Simulation summary

| Crystal | Symmetry | Case | Theory | Remark | Result |
|---|---|---|---|---|---|
| Ga2O3 with an amorphous structure | - | Ga atom (bonded to 4 O; 3.96 Å from the defect) at an O vacancy (charge 0; the missing O was bonded to 3 Ga; nearest metals Ga at 1.6 Å, Ga at 1.6 Å, Ga at 2.7 Å, Ga at 3.1 Å and Ga at 3.6 Å) | HSE06 on r2SCAN geometries | such values missed their lab check; a learned potential made the glass | nuclear quadrupole coupling constant C_Q of ⁷¹Ga -25.2 MHz |
| baddeleyite (zirconia) | - | defect pair of a substitutional Al impurity at the Zr site and a substitutional N impurity at the O site, charge +3, spin 1/2, on the O site with 3 Zr at a mean 2.09 Å, about C1 symmetry, nucleus: N with 2 O at 1.30 to 1.35 Å, 1 Al at 1.92 Å and 1 Zr at 2.86 Å, part of the defect and with the most spin | r2SCAN on HSE06 geometries | - | e²Qq/h (¹⁴N) 4.78 MHz; Voronoi spin population of the atom 0.545 electrons |
| monoclinic HfO2 | P21/c | Mg on Hf's site next to Sn on Hf's site, charge -1, spin 1/2, about C1 symmetry, nucleus: O with 1 Sn at 2.04 Å and 2 Hf at 2.07 to 2.18 Å, 2.72 Å from the atom with the most spin | r2SCAN on HSE06 geometries | this charge is never the stable one; in a test radical the isotropic part was over 25% off the all-electron value | isotropic ¹⁷O HFCC -10.4 MHz; A_dip(¹⁷O) (A∥ = A_iso + 2A_dip) -9.65 MHz |
| interstitial oxygen in amorphous InGaZnO4 | - | at a site where it rests at charge 0 as a peroxide ion, with O bonded to Ga at 1.98 Å, Zn at 2.23 Å, In at 2.25 Å, and O bonded to Ga at 1.97 Å, Zn at 2.43 Å, Fermi level at the conduction band minimum, against ½O2 | HSE06 (relaxed in HSE06) | a learned potential made the glass; not checked against measurements, and a related check on crystals missed; one site in one model | energy of formation for charge state -1 -0.13 eV |
| solid C9H18N3O6Sb (SMILES CN(C)C(=O)[O][Sb]([O]C(=O)N(C)C)[O]C(=O)N(C)C) | - | molecular crystal in the P21/c structure, primitive cell of 4 formula units | r2SCAN-D4//rev-vdW-DF2 | the same calculation in rev-vdW-DF2 missed its lab check on differences between like compounds | latent heat of sublimation at 298 K 135.0 kJ/mol |
| H–Si(100)(2×1) with one Si–H bond per dimer atom | - | gain peak (mostly the C-H stretch of CH2 bonded to C and N) in the infrared difference spectrum (after less before, reacting groups only, field normal to the surface, 20 cm-1 line width) of the step Si-H* + Hf(NEt2)4 → Si-Hf(NEt2)3* + HNEt2, 1.2 nm² surface cell | r2SCAN+rVV10 | not checked against measurements; the product may have lower forms | IR band strength gained per cell, quoted for a single line with the same peak height 44 km/mol |
| RhAl | Pm-3m | dissolved Co, rich limits set by the pure elements or spontaneous vacancies, ignoring other compounds | optB86b-vdW on r2SCAN geometries | the same calculation in r2SCAN missed its lab check | equilibrium activation energy for diffusion by the Al vacancy mechanism, relative to its most stable site (Rh-rich limit) 2.59 eV; activation energy for Al-vacancy-mediated diffusion at equilibrium under Al-rich conditions, referenced to the most stable site 6.98 eV |
| Ir(111) with a quarter monolayer of O adsorbed at fcc hollows in a (2×2) pattern | - | surface Ir atom (bonded to H and 9 Ir, and to Si of the adsorbate; 1.1 Å below the adsorbate-free surface's top heavy atom) beside reacted SiH3(NMe2) (split into C2H7NSi (on Ir and O), H (on Ir) and OH (with O from the slab, with no bond to the surface)), adsorption density 0.98 nm⁻² | r2SCAN on r2SCAN+rVV10 geometries | other products may be lower | atoms-in-molecules (AIM) charge on Ir in the ground state -0.60 e; Bader charge on Ir in the core-hole state, including the charge of the hole -0.70 e |
| (101)-oriented alpha-cristobalite SiO2 with 4.9 Q3 Si-OH surface sites per nm² | - | band of the O-H stretch of OH bonded to Si (one mode per cell) at the reacting site after the step O-HfI3* + H → O-HfI2* + HI (earlier: HfI4 binds at O-H and loses I as HI), 1.6 nm² surface cell | rev-vdW-DF2 | not checked against measurements; the product may have lower forms | infrared intensity I_⊥ (per cell, field perpendicular to the surface plane) 41 km/mol |
| bare Ru(0001) | - | C atom (in C6H18HfN3; bonded to 3 H and N; C-N 1.44 Å) of the adsorbed product of the step Hf(NMe2)4 → Hf(NMe2)3* + NMe2*, coverage 0.99 per nm² | r2SCAN ΔSCF on r2SCAN+rVV10 geometries | not checked against measurements; the product may have lower forms | initial-state part of the C 1s shift (relative to C bonded to 3 H and N in gaseous Hf(NMe2)4, a mean over 8 such atoms, after adding the adsorbate-free surface's work function) 1.53 eV |
| 4H-silicon carbide | P6_3mc | defect pair of a substitutional Be impurity at the Si site and a substitutional P impurity at the Si site, 4H polytype, charge 0, spin 1/2, on the hexagonal site of Si and the quasi-cubic site of Si, about C1 symmetry, nucleus: Si with 4 C at 1.86 to 1.90 Å, 1.86 Å from the atom with the most spin, the 2nd highest in isotropic coupling's size of 3 such | HSE06 | the isotropic part lacks core polarization | ²⁹Si A-tensor principal component of least magnitude 24.4 MHz; ²⁹Si principal hyperfine coupling constant (intermediate in magnitude) 25.7 MHz; largest-magnitude principal value of the ²⁹Si hyperfine tensor 27.7 MHz |
| α-alumina | - | defect pair of a substitutional Y impurity at the Al site and the O self-interstitial, charge +2, spin 1, about C1 symmetry, nucleus: O with 1 O at 1.38 Å, 1 Al at 1.81 Å and 1 Y at 2.37 Å, part of the defect, 3.97 Å from the atom with the most spin | HSE06 | - | isotropic ¹⁷O HFCC -63.2 MHz; A_dip(¹⁷O) (A∥ = A_iso + 2A_dip) -25.7 MHz; ¹⁷O quadrupolar coupling constant C_Q -17.2 MHz; η_Q 0.71; Voronoi spin population of the atom 0.284 electrons; s-projected spin magnetization within the atom's PAW sphere 0.016 electrons |
| gas-phase ion-pair formation e⁻ + MoCl5(OSiMe3) → MoCl4(OSiMe3)⁺ + Cl⁻ + e⁻ | - | - | B2GP-PLYP-D3(BJ)//ωB97X-D3(BJ) | not checked against measurements | thermodynamic energy threshold E_thr at 0 K 6.33 eV |
| bromine solute at the Σ9 (114)[1-10] coincidence-site-lattice symmetric tilt boundary in bcc molybdenum | - | one solute per 0.84 nm² of boundary area | RPBE | only its sign in r2SCAN was checked against measurements | Rice-Wang embrittlement energy per solute atom, signed negative for embrittlers and positive for cohesion enhancers, solute not redistributed after cleavage -3.90 eV |
| RuAl (ruthenium aluminide) | Pm-3m | F-O complex (off-center substitutional F at the Ru site, interstitial O), CsCl type structure, 108-site supercell, 4.54 Å apart, sharing no host neighbours, F beside 2 Al, O beside 2 Al and 4 Ru | RPBE on rescaled r2SCAN geometries | not checked against measurements; may include binding to the vacancy beside F; may not be converged with the k-mesh | E_bind (> 0 attractive, < 0 repulsive) 0.012 eV |
| reaction Al(CH3)3* → Al(CH3)2* + CH3* on Al-terminated γ-TiAl(110) precovered with 8.8 CH3 per nm² | - | supercell area of 1.37 nm² | harmonic transition-state theory on r2SCAN+rVV10//rev-vdW-DF2 | the same calculation in rev-vdW-DF2 missed its lab check on clean surfaces' barriers; the layer has a lower arrangement that the search missed; the saddle has no imaginary mode on a rigid slab; the surface itself rearranges; the layer rearranges into a higher form than its reference, and a lower one may exist; the search may have missed a lower arrangement of the layer; may include a further rebuilding of the surface; the layer is metastable; the slab's lower magnetic state isn't used; may be too fast, as any rise to the separated fragments isn't counted | log10(reaction probability per collision from the gas) at 300 °C, site blocking by the layer ignored -17.3 |